Computed values

Formula, Space group, System, Theory, Remark, Result
cubic Sc2O3, Ia-3, "S on O's site, with the pure elements as reservoirs", r²SCAN with HSE06 band edges, not checked against measurements, defect formation energy with E_F halfway between the VBM and CBM 4.78 eV; stable charge state q at midgap E_F 0.00 e
cyclo[CH(SiCl₂)CHCHCHCH]* → cyclo[CH(SiCl)CHCHCHCH]* + Cl* on Ru/Si-terminated CsCl-type RuSi(110), -, -, rev-vdW-DF2, this method missed its lab check, "E_TS − E_IS, with the adsorbed reactant as initial state 0.62 eV"
the reaction AlH(CH3)2F* + TaF4* → Ta(CH3)F4* + AlH(CH3)F* on Al-terminated Al3Ta(110), -, -, harmonic transition-state theory on r²SCAN+rVV10//rev-vdW-DF2, the same calculation in rev-vdW-DF2 missed its lab check on barriers, "log10 of the forward rate constant in s⁻¹ at 200 °C, per site at unit coverages -2.9; log10 of the forward rate constant in s⁻¹ at 300 °C, per site at unit coverages -0.6; log10 of the forward rate constant in s⁻¹ at 400 °C, per site at unit coverages 1.0; log10 k_b (s⁻¹ per site, unit coverages) at 300 °C -1.2"
Mo(PF₃)⁺ + CO dissociation channel of isolated Mo(CO)(PF₃)⁺, -, -, ωB97M-V//ωB97X-D3(BJ), not checked against measurements; a ground state's spin is unsure, energy of dissociation at 0 K 1.05 eV